amorphous In-Ga-Zn oxide (In:Ga:Zn = 3:2:1), O atom (bonded to 3 In and 1 Ga; 3.66 Å from the defect) at an O vacancy (charge +2; the missing O was bonded to 4 In; nearest metals In at 2.4 Å, In at 2.4 Å, In at 2.6 Å, In at 2.7 Å and Ga at 3.3 Å) by r2SCAN (remark: not checked against measurements; a learned potential made the glass; includes a lasting rearrangement of the glass; without the cell's charged background, about 0.2 eV higher per unit of positive charge; with the core hole its sign may differ) => initial-state O 1s binding-energy shift (relative to its element's mean in the defect-free film) -0.62 eV, initial-state O 1s binding-energy shift (relative to the same atom without the defect) 0.08 eV
amorphous InGaZnO₄ generated with a cooling rate of 3 K/ps, O atom (bonded to 2 In and 2 Zn; 2.77 Å from the defect) at interstitial H (charge -1; as H on metal; nearest metals Ga at 1.8 Å, In at 1.9 Å, Ga at 2.6 Å, In at 2.8 Å and Zn at 3.5 Å) by r2SCAN (remark: not checked against measurements; a learned potential made the glass; usually not the lowest form at this charge; includes a lasting rearrangement of the glass; without the cell's charged background, about 0.2 eV higher per unit of positive charge; with the core hole its sign may differ) => initial-state O 1s binding-energy shift (relative to its element's mean in the defect-free film) -0.20 eV, initial-state O 1s binding-energy shift (relative to the same atom without the defect) 0.04 eV
amorphous Ga-Zn mixed oxide with a molar Ga-to-Zn ratio of 5:1, O atom (bonded to 2 Ga and 1 Zn; 1.88 Å from the defect) at interstitial H (charge +1; as a hydroxyl; nearest metals Ga at 2.3 Å, Ga at 2.4 Å, Ga at 2.6 Å, Zn at 2.6 Å and Ga at 3.1 Å) by r2SCAN (remark: not checked against measurements; a learned potential made the glass; without the cell's charged background, about 0.2 eV higher per unit of positive charge; with the core hole its sign may differ) => initial-state O 1s binding-energy shift (relative to its element's mean in the defect-free film) 0.37 eV, initial-state O 1s binding-energy shift (relative to the same atom without the defect) 0.32 eV
amorphous In-Zn mixed oxide with a molar In-to-Zn ratio of 5:1, O atom (bonded to 4 In; 3.00 Å from the defect) at an O vacancy (charge +2; the missing O was bonded to 3 In; nearest metals In at 2.1 Å, In at 2.1 Å, In at 2.7 Å, Zn at 3.0 Å and In at 3.8 Å) by r2SCAN (remark: not checked against measurements; a learned potential made the glass; without the cell's charged background, about 0.2 eV higher per unit of positive charge; with the core hole its sign may differ) => initial-state O 1s binding-energy shift (relative to its element's mean in the defect-free film) -0.02 eV, initial-state O 1s binding-energy shift (relative to the same atom without the defect) -0.04 eV
amorphous In-Ga mixed oxide with a molar In-to-Ga ratio of 1:5, O atom (bonded to 3 Ga; 2.55 Å from the defect) at interstitial H (charge -1; as a hydroxyl; nearest metals Ga at 2.5 Å, Ga at 2.6 Å, Ga at 2.8 Å, Ga at 3.0 Å and Ga at 3.2 Å) by r2SCAN (remark: not checked against measurements; a learned potential made the glass; metals trap two of the electrons, and in HSE06 such forms are almost never as stable as charge +1; includes a lasting rearrangement of the glass; without the cell's charged background, about 0.2 eV higher per unit of positive charge; with the core hole its sign may differ) => initial-state O 1s binding-energy shift (relative to its element's mean in the defect-free film) 0.36 eV, initial-state O 1s binding-energy shift (relative to the same atom without the defect) -0.43 eV